Q: What does HSE06@PBE give for a 2D form of ordered As$_{2}$S$_{1.5}$Te$_{1.5}$ (Cm) (2 monolayers) (remark: doubtful)?
A: The EA is 5.54 eV.

Task: estimate the r2SCAN+rVV10 result for neutral Cd on the Zn site (site 1 of 2) in ordered Mg$_{0.25}$Cd$_{0.25}$Zn$_{0.5}$Te (I-4) (periodic cell with 40 atoms).
Answer: computed largest energy gap near the Fermi level 1.909 eV and computed energy gap between occupied and unoccupied states 1.909 eV

Q: What does DFT (r2SCAN) give for a Ga atom occupying a Hf lattice site in rock-salt HfN (Fm-3m) (site fraction 1/16)?
A: The density of states N(E) averaged over approximately E$_{F}$ ± 0.4 eV is 0.288 states/eV per atom.

Q: What does hybrid DFT (HSE06) give for the (1 1 0) surface of calcium phosphide CaP$_{3}$ (C2/m) (film 10.6 angstroms in thickness)?
A: The computed VBM–CBM gap is 0.00 eV.

Q: What does DFT (LDA) give for a Ti atom occupying an Y lattice site in potassium yttrium indium chloride KYIn$_{2}$Cl$_{6}$ (R3) (site fraction 1/4) (remark: doubtful: it includes the strain energy of another functional's geometry)?
A: The energy of substitution is 3.01 eV.

Task: estimate the DFT (r2SCAN) result for a Mn atom occupying a Cu lattice site in Au-Cu compound Au$_{3}$Cu (Pm-3m) (12.5% Mn-doped).
Answer: unit-cell parameter a 4.021 angstrom, avg. dopant–NN distance (12 neighbors) 2.859 angstrom and ΔV$_{atom}$/V$_{atom}$ 0.886 %

Task: estimate the r2SCAN+SOC result for W substituting for Ti in TiAg4 (C2/m) (1 in 6) (remark: doubtful: it includes the strain energy of another functional's geometry).
Answer: energy of substitution 3.45 eV

Q: What does DFT (r2SCAN) give for the (10-10) surface of Y2PtTe (R-3m) (10.6 Å film)?
A: The work function is 3.39 eV.